formula  space group  system  theory  result
RuCo2Ni2Al5  Cm  -  PBEsol  DOS near EF (about ±0.4 eV) 0.470 states/eV per atom; spin polarization near the Fermi level 1.69 %; maximum site-projected spin moment 0.649 μB
HfFeP  Pnma  carbon at the phosphorus position, 1/8 substitution  TM  DOS near EF (about ±0.4 eV) 0.668 states/eV per atom